First-principles data

CdHgS$_2$ in P3m1, no. 156, +2% uniaxial strain along [0001] by Stillinger-Weber (force field) → lowest optical-branch frequency at the BZ center (negative for an imaginary mode) 73.94 cm⁻¹